{"formula": "BiSb7Te12", "sg": "C2/m", "xc": "r²SCAN+rVV10", "one-dimensional rms displacement of Bi atoms at 298 K [Å]": 0.129, "one-dimensional rms displacement of Sb atoms at 298 K [Å]": 0.133, "one-dimensional rms displacement of Te atoms at 298 K [Å]": 0.118}
{"formula": "LaAuO3", "sg": "Pbcm", "xc": "DFT (r2SCAN)", "one-dimensional rms displacement of La atoms at 298 K [Å]": 0.072, "one-dimensional rms displacement of Au atoms at 298 K [Å]": 0.068, "one-dimensional rms displacement of O atoms at 298 K [Å]": 0.087}
{"formula": "Sr2CoInO5", "sg": "Cmc2_1", "xc": "r²SCAN+U", "one-dimensional rms displacement of Sr atoms at 298 K [Å]": 0.085, "one-dimensional rms displacement of Co atoms at 298 K [Å]": 0.093, "one-dimensional rms displacement of In atoms at 298 K [Å]": 0.074, "one-dimensional rms displacement of O atoms at 298 K [Å]": 0.088}
{"formula": "Ta6S", "sg": "P-1", "xc": "DFT (r2SCAN)", "one-dimensional rms displacement of Ta atoms at 298 K [Å]": 0.062, "one-dimensional rms displacement of S atoms at 298 K [Å]": 0.070}
{"formula": "Rh2S3", "sg": "R-3c", "xc": "DFT (r2SCAN)", "one-dimensional rms displacement of Rh atoms at 298 K [Å]": 0.058, "one-dimensional rms displacement of S atoms at 298 K [Å]": 0.064}
{"formula": "LaB3O6", "sg": "C2/c", "xc": "DFT (r2SCAN)", "one-dimensional rms displacement of La atoms at 298 K [Å]": 0.068, "one-dimensional rms displacement of B atoms at 298 K [Å]": 0.072, "one-dimensional rms displacement of O atoms at 298 K [Å]": 0.090}
{"formula": "Rb2FeF5", "sg": "Pnma", "xc": "r²SCAN+U", "one-dimensional rms displacement of Rb atoms at 298 K [Å]": 0.130, "one-dimensional rms displacement of Fe atoms at 298 K [Å]": 0.094, "one-dimensional rms displacement of F atoms at 298 K [Å]": 0.136}
{"formula": "CeY4N5", "sg": "I4/m", "xc": "DFT (r2SCAN)", "one-dimensional rms displacement of Ce atoms at 298 K [Å]": 0.057, "one-dimensional rms displacement of Y atoms at 298 K [Å]": 0.060, "one-dimensional rms displacement of N atoms at 298 K [Å]": 0.073}